Computed values

[DFT (LDA)] ordered Ge0.25Si0.75C (space group No. 25), -3% biaxial strain in the (001) plane, other dimensions held: density of states within about 0.2 eV of the Fermi energy = 0.194 states/eV per atom, energy difference ΔE with respect to the unstrained lattice = 26.96 meV/atom, average in-plane stress (tensile positive) = -13.91 GPa
[DFT-PBEsol] WMoC (space group I-4m2), +1.6% uniaxial strain along [110], other dimensions held: density of states within about 0.2 eV of the Fermi energy = 0.419 states/eV per atom, energy difference ΔE with respect to the unstrained lattice = 5.361 meV/atom, applied uniaxial stress (σ > 0 for tension) = 8.768 GPa
[DFT-PBE] Zr4C3N (space group No. 221): density of states within about 0.2 eV of the Fermi energy = 0.196 states/eV per atom
[DFT-PBE] PbSnO2S (space group No. 123), on the lattice of BaSnO2S (remark: doubtful): density of states within about 0.2 eV of the Fermi energy = 0.106 states/eV per atom
[WC] elemental silver (Ag), at 12 GPa: density of states within about 0.2 eV of the Fermi energy = 0.249 states/eV per atom, average electron speed at the Fermi level = 14.59 10⁵ m/s
[DFT-PBE] Ba2SrIrO6 (space group No. 225), -3% uniaxial strain along [001] (remark: not the ground state): density of states within about 0.2 eV of the Fermi energy = 0.388 states/eV per atom, near-EF spin polarization = 24.80 %, largest atomic spin magnetic moment = 1.180 μ_B
[DFT-r2SCAN] W3Mo (space group R-3m), +3.6% biaxial strain in the (11-20) plane: density of states within about 0.2 eV of the Fermi energy = 0.456 states/eV per atom, average electron speed at the Fermi level = 7.567 10⁵ m/s, energy difference ΔE with respect to the unstrained lattice = 62.10 meV/atom, average in-plane stress (tensile positive) = 16.19 GPa
[SCAN] hexagonal dicobalt germanide (space group No. 194), at 10 GPa: density of states within about 0.2 eV of the Fermi energy = 0.808 states/eV per atom
[DFT-PBEsol] Mg4Ag3Au (space group No. 229), -2.25% biaxial strain in the (001) plane, other dimensions held: density of states within about 0.2 eV of the Fermi energy = 0.282 states/eV per atom, average in-plane stress (tensile positive) = -4.274 GPa
[DFT-PBE] LaTiAl2O6 (space group No. 155): density of states within about 0.2 eV of the Fermi energy = 0.302 states/eV per atom, near-EF spin polarization = 100 %, largest atomic spin magnetic moment = 0.741 μ_B
[DFT-PBE] rock-salt TiN (space group Fm-3m), -1.5% biaxial strain in the (110) plane: density of states within about 0.2 eV of the Fermi energy = 0.409 states/eV per atom, average electron speed at the Fermi level = 7.170 10⁵ m/s, energy difference ΔE with respect to the unstrained lattice = 8.252 meV/atom, average in-plane stress (tensile positive) = -9.352 GPa
[DFT-PBEsol] Re3Fe3Pt2 (space group No. 38), -1.5% uniaxial strain along [001]: density of states within about 0.2 eV of the Fermi energy = 0.788 states/eV per atom, near-EF spin polarization = 45.49 %, largest atomic spin magnetic moment = 1.766 μ_B, energy difference ΔE with respect to the unstrained lattice = 3.796 meV/atom, applied uniaxial stress (σ > 0 for tension) = -6.184 GPa